Compound & System & Functional & Remark & Result \\
\hline
dissociation of adsorbed Co(CH$_2$CHCH$_2$)(CO)$_3$ into adsorbed Co(CH$_2$CHCH$_2$)(CO)$_2$ and CO on Si-terminated CoSi$_2$(111) with 6.1 preadsorbed Co atoms per nm² & lateral cell area: 1.49 nm² & harmonic transition-state theory on RPBE//rev-vdW-DF2 & a bond is so stretched that an adsorbate may be little more than its pieces; the barrier may be far too high, as the path may not begin at the reactant's lowest pose; may be too fast, as any rise to the separated fragments isn't counted & log10 of the forward rate coefficient in s⁻¹ at 200 °C 5.6; log10 of the forward rate coefficient in s⁻¹ at 300 °C 6.7; log10 of the forward rate coefficient in s⁻¹ at 400 °C 7.6 \\
gaseous InBr3(SMe2) & name: tribromo(dimethyl sulfide)indium & binary-encounter-Bethe (BEB) theory on G0W0 levels//ωB97X-D3(BJ) & not checked against measurements & total ionization cross section at an incident electron energy of 12 eV 1.73 Å²; total ionization cross section at an incident electron energy of 15 eV 5.76 Å²; total ionization cross section at an incident electron energy of 20 eV 12.1 Å²; total ionization cross section at an incident electron energy of 30 eV 20.1 Å²; total ionization cross section at an incident electron energy of 50 eV 26.0 Å²; total ionization cross section at an incident electron energy of 70 eV 26.6 Å² \\